Computed values

- Sc2AsTe (R-3m, #166), Br substituting for Te (Br_Te), 1 in 7: HSE06 hybrid DFT density of states within about 0.4 eV of the Fermi level 0.376 states/eV per atom
- Sc3Co2In4 (P-6, #174), neutral Sc antisite on the In site (Sc_In) (10-fold site), 27-atom cell: DFT-LDA density of states within about 0.4 eV of the Fermi level 0.685 states/eV per atom, spin polarisation near the Fermi level -6.31 %, net spin moment of the cell 0.733 μB, largest spin moment on one atom 0.300 μB
- Pd2P (Cmc21, #36): r2SCAN meta-GGA density of states within about 0.4 eV of the Fermi level 0.337 states/eV per atom
- AgCuTl2Cl6 (I4/mmm, #139), neutral Tl antisite on the Cl site (Tl_Cl) (site 1 of 2), 30-atom cell: DFT (PBEsol) density of states within about 0.4 eV of the Fermi level 0.257 states/eV per atom
- TaWSSe3 (P3m1, #156), neutral W-site vacancy (V_W) (next to 6 Se), 36-atom cell: optB88-vdW density of states within about 0.4 eV of the Fermi level 0.589 states/eV per atom
- TiTa2 (I4/mmm, #139): HSEsol density of states within about 0.4 eV of the Fermi level 1.331 states/eV per atom
- Ti3PtSe6 (R-3, #148), neutral O interstitial (O_i), 30-atom cell: HSE06 hybrid DFT (remark: doubtful: the average over energy may be far from the value at the Fermi level itself, and can even change the other way) density of states within about 0.4 eV of the Fermi level 0.325 states/eV per atom
- AuGeP2 (I-42d): WC density of states within about 0.4 eV of the Fermi level 0.422 states/eV per atom
- Ti6GeSi2 (P31m, #157), Hf substituting for Ti (Hf_Ti) (11-fold site), 1 in 18: DFT-LDA density of states within about 0.4 eV of the Fermi level 0.757 states/eV per atom
- Hf8Zr3TiN4 (C2/m, #12): r2SCAN meta-GGA density of states within about 0.4 eV of the Fermi level 0.589 states/eV per atom, energy of mixing from Hf2TiN and Hf2ZrN in the Immm structure 16.82 meV/atom
- Sr5Si2Bi (I4/mcm, #140), neutral Bi-site vacancy (V_Bi), 32-atom cell: vdW-DF3-opt2 density of states within about 0.4 eV of the Fermi level 0.424 states/eV per atom
- Mn2FePdNi8 (Amm2, #38), neutral Ni-site vacancy (V_Ni) (site 4 of 5), 24-atom cell: r2SCAN meta-GGA density of states within about 0.4 eV of the Fermi level 0.623 states/eV per atom, spin polarisation near the Fermi level -46.58 %, net spin moment of the cell 31.77 μB, largest spin moment on one atom 3.763 μB